At the r²SCAN level, monoclinic CaTi3N4 in C2/m shows an E_f of -1.7 eV/atom.

According to r²SCAN+rVV10, orthorhombic SrSnO3 in Pnma has a highest value of the Brillouin figure n⁷p²/(ρv) of 53.5 10⁻⁹ m² s/kg, a pressure coefficient of the mean refractive index of -3.83 10⁻³ per GPa, a maximum stress-optic constant C of 3.6 per TPa and a maximum M2 (longitudinal acoustic mode) of 2.14 10⁻¹⁵ s³/kg.

According to r²SCAN+rVV10, SbAsO3 in P21/c has a static dielectric constant κ of 8.

At the r²SCAN+rVV10 level, tetragonal CaHF in P42/mmc shows a magnetization M of 0.0 μ_B/atom.

At the r²SCAN+rVV10 level, orthorhombic Na2GeSeCl2 in Pmn21 shows a closest approach in energy of the next band to the lowest conduction band in the vicinity of the CBM of 0.23 eV, a closest approach in energy of the top valence band to the next lower band around the VBM of 0.88 eV, an energy separation between the CBM and the opposite-spin conduction band edge of 0.00 eV, an energy separation between the VBM and the opposite-spin valence band edge of 0.00 eV and an average effective mass of the heavier carrier of 0.26 mₑ.

According to r²SCAN, LiCuS in R-3m has a minimum vertical gap Eg,dir of the model's initial r²SCAN bands of 1.46 eV.

Experiment gives MgGa2 (phase not stated) a formation enthalpy of -27.72 kJ/mol (derived from measured fusion and liquid mixing enthalpies, fusion and mixing calorimetry). At the r²SCAN level, MgGa2 in Cmmm shows an E_f of -0.1 eV/atom.

According to r²SCAN+rVV10, MgBr2 in R-3m has a magnetization M of 0.0 μ_B/atom.

At the r²SCAN level, monoclinic CuCoS4 in P21/c shows an E_f of -0.3 eV/atom.

At the r²SCAN level, trigonal Ba9Nb2O8(PO4)4 in P-3m1 shows a theoretical VBM–CBM gap of 5.4 eV.

According to r²SCAN+rVV10, hexagonal CsMgBr3 in P63/mmc has an atomic volume of 32 Å³/atom.

At the r²SCAN level, half-Heusler LiMgAs shows a high-frequency dielectric constant of 6.80.